Within DD-r2SCANH, MgHfIrTl in F-43m is found to have a theoretical smallest direct gap of 1.405 eV.
MgRuCuSn in F-43m was studied in DFT-PBEsol, where its volume equals 15 Å³ per atom.
Within DFT-PBEsol, ordered NaMgAs<sub>0.5</sub>Sb<sub>0.5</sub> in P4mm (remark: doubtful) is found to have a mean electronic relative permittivity of 9.110 and a long-wavelength refractive index (mean over directions) of 3.018.
Zn2Ga3AlO8 in R-3m (-3% biaxial strain in the (0001) plane) was studied in SevenNet-l3i5 (machine-learned potential), where its volume equals 10 Å³ per atom.
Ga<sub>2</sub>AlAsSb<sub>2</sub> in P3m1 was studied in DFT-PBEsol, where its density of states within about 0.2 eV of the Fermi level equals 0.038 states/eV per atom, its shear modulus (Hill average) equals 31.72 GPa, its Young's modulus (Hill average) equals 80.06 GPa, its elastic constant C11 equals 101.8 GPa, its elastic constant C12 equals 34.50 GPa and its elastic constant C13 equals 29.49 GPa.
Within PET-OMAD-S (machine-learned potential), Ag2BeBr2I2 in #42 is found to have a formation energy of -0.6 eV per atom.
SrRu2O6 in P-31m was studied in DFT-r2SCAN, where its formation energy equals -1.6 eV per atom.
Mg2CdTe2Se in Cmc21 was studied in WC, where its electron effective mass equals 0.15 electron masses.
Within DFT-r2SCAN, HfZrCSe in R3m is found to have a density of states within about 0.2 eV of the Fermi level of 0.107 states/eV per atom, a Drude plasma energy (mean over directions) of 1.538 eV, a Drude plasma energy (in the basal plane) of 1.690 eV, a Drude plasma energy (along c) of 1.174 eV, a resistivity times mean free path, ρλ (mean over directions) of 88.78 10⁻¹⁶ Ω m² and a resistivity times mean free path, ρλ (in the basal plane) of 74.97 10⁻¹⁶ Ω m².
Within rVV10, CdAt2 in R-3m (remark: without LO-TO splitting) is found to have a highest zone-center phonon of 114 cm⁻¹.
magnesium carbodiimide (MgCN<sub>2</sub>) in C2/m was studied in HSEsol, where its theoretical band gap equals 5.0 eV.
Within DFT-HSE06, SrMg<sub>6</sub>InGa in P4mm is found to have a formation energy of -0.2 eV per atom.
Within rVV10, ZrTeS<sub>4</sub> in C2/m is found to have a volume of 24 Å³ per atom.
Within DFT (LDA), KIrS<sub>2</sub> in R3m (+3% [0001] uniaxial strain, lateral dimensions fixed) is found to have a lowest optical phonon at the zone centre (negative if imaginary) of 106.9 cm⁻¹.
ordered TaW<sub>0.5</sub>Mo<sub>0.5</sub> in Fm-3m was studied in DFT-PBEsol, where its volume equals 16 Å³ per atom.
Within PET-MAD-S 1.6+D3(BJ) (machine-learned potential), Cu<sub>2</sub>CdSiSSe<sub>3</sub> in Cm (+1.6% [100] uniaxial strain, lateral dimensions fixed) (remark: without LO-TO splitting) is found to have a highest zone-center phonon of 442 cm⁻¹.